formula & system & functional & remark & E$_{seg}$ relative to a substitutional site in bulk Cu (negative if bound) [eV] \\
\hline
In in the symmetric tilt Σ3(112)/[1-10] GB of fcc Cu & substituting for Cu on the boundary plane, one solute atom per 0.63 nm² & r2SCAN & this method missed its lab check & -0.21 \\